{"formula": "gaseous AsI3", "xc": "PBE0-D3(BJ)", "As-I bond length (central atom to ligand) [Å]": 2.552, "intrinsic atomic orbital (IAO) charge of the central As atom [e]": 0.32, "Q_Bader of the central As [e]": 0.61}
{"formula": "gaseous AsI⁻", "case": "doublet, anion of: arsenic monoiodide", "xc": "ωB97X-D3(BJ)", "As–I separation [Å]": 2.588}